{"formula": "L12 Rh3Ta", "sg": "Pm-3m", "xc": "HSE06 hybrid DFT", "remark": "not checked against measurements", "product ρλ of resistivity and mean free path (constant mean free path) [×10⁻¹⁶ Ω m²]": 11.4}
{"formula": "LaB6", "sg": "Pm-3m", "case": "r2SCAN structure", "xc": "LAK", "product ρλ of resistivity and mean free path (constant mean free path) [×10⁻¹⁶ Ω m²]": 16.3}
{"formula": "W2NiP3", "sg": "C2/m", "case": "r2SCAN structure, axes b < c < a", "xc": "HSE06 hybrid DFT", "product ρλ of resistivity and mean free path (constant mean free path, from the conductivity's mean over directions) [×10⁻¹⁶ Ω m²]": 24.2}
{"formula": "weberite-type Ag2O7Te2", "case": "r2SCAN-relaxed structure, a < c < b", "xc": "r²SCAN+SOC", "remark": "its Fermi surface is small, so slight doping could change this greatly; it has a gap, or nearly one, in some functional, so may be no metal", "product ρλ of resistivity and mean free path (constant mean free path, along a) [×10⁻¹⁶ Ω m²]": 337, "product ρλ of resistivity and mean free path (constant mean free path, along b) [×10⁻¹⁶ Ω m²]": 214, "product ρλ of resistivity and mean free path (constant mean free path, along c) [×10⁻¹⁶ Ω m²]": 391, "product ρλ of resistivity and mean free path (constant mean free path, from the conductivity's mean over directions) [×10⁻¹⁶ Ω m²]": 294}
{"formula": "L12 Ir3Ti", "sg": "Pm-3m", "case": "relaxed using the r2SCAN functional", "xc": "r²SCAN+SOC", "product ρλ of resistivity and mean free path (constant mean free path) [×10⁻¹⁶ Ω m²]": 8.64}
{"formula": "PtSiY", "sg": "Pnma", "case": "r2SCAN cell and atomic positions, with c > a > b", "xc": "GGA-PBEsol", "product ρλ of resistivity and mean free path (constant mean free path, along a) [×10⁻¹⁶ Ω m²]": 22.0, "product ρλ of resistivity and mean free path (constant mean free path, along b) [×10⁻¹⁶ Ω m²]": 10.8, "product ρλ of resistivity and mean free path (constant mean free path, along c) [×10⁻¹⁶ Ω m²]": 21.9, "product ρλ of resistivity and mean free path (constant mean free path, from the conductivity's mean over directions) [×10⁻¹⁶ Ω m²]": 16.4}
{"formula": "AsInPt5", "sg": "P4/mmm", "case": "relaxed using the r2SCAN functional", "xc": "GGA-PBEsol", "product ρλ of resistivity and mean free path (constant mean free path, along a) [×10⁻¹⁶ Ω m²]": 47.3, "product ρλ of resistivity and mean free path (constant mean free path, along c) [×10⁻¹⁶ Ω m²]": 31.4, "product ρλ of resistivity and mean free path (constant mean free path, from the conductivity's mean over directions) [×10⁻¹⁶ Ω m²]": 40.4}
{"formula": "CuGe4Zr2", "sg": "Cmcm", "case": "r²SCAN geometry, c < a < b setting", "xc": "r²SCAN+SOC", "product ρλ of resistivity and mean free path (constant mean free path, along a) [×10⁻¹⁶ Ω m²]": 17.5, "product ρλ of resistivity and mean free path (constant mean free path, along b) [×10⁻¹⁶ Ω m²]": 49.0, "product ρλ of resistivity and mean free path (constant mean free path, along c) [×10⁻¹⁶ Ω m²]": 19.7, "product ρλ of resistivity and mean free path (constant mean free path, from the conductivity's mean over directions) [×10⁻¹⁶ Ω m²]": 23.4}
{"formula": "Co4Sb12Sn", "sg": "Im-3", "case": "relaxed using the r2SCAN functional", "xc": "HSE06 hybrid DFT", "product ρλ of resistivity and mean free path (constant mean free path) [×10⁻¹⁶ Ω m²]": 27.2}
{"formula": "BaCd2Pt", "sg": "Cmcm", "case": "r2SCAN-relaxed structure, a < c < b", "xc": "r2SCAN meta-GGA", "product ρλ of resistivity and mean free path (constant mean free path, along a) [×10⁻¹⁶ Ω m²]": 15.3, "product ρλ of resistivity and mean free path (constant mean free path, along b) [×10⁻¹⁶ Ω m²]": 30.5, "product ρλ of resistivity and mean free path (constant mean free path, along c) [×10⁻¹⁶ Ω m²]": 18.7, "product ρλ of resistivity and mean free path (constant mean free path, from the conductivity's mean over directions) [×10⁻¹⁶ Ω m²]": 19.7}
{"formula": "LaNi2Si2", "sg": "I4/mmm", "case": "relaxed using the r2SCAN functional", "xc": "HSE06 hybrid DFT", "product ρλ of resistivity and mean free path (constant mean free path, along a) [×10⁻¹⁶ Ω m²]": 12.6, "product ρλ of resistivity and mean free path (constant mean free path, along c) [×10⁻¹⁶ Ω m²]": 9.72, "product ρλ of resistivity and mean free path (constant mean free path, from the conductivity's mean over directions) [×10⁻¹⁶ Ω m²]": 11.4}
{"formula": "AlPt3", "sg": "Pm-3m", "case": "relaxed using the r2SCAN functional", "xc": "GGA-PBEsol", "remark": "the lattice has imaginary phonons at 295 K in one or more functionals", "product ρλ of resistivity and mean free path (constant mean free path) [×10⁻¹⁶ Ω m²]": 9.98}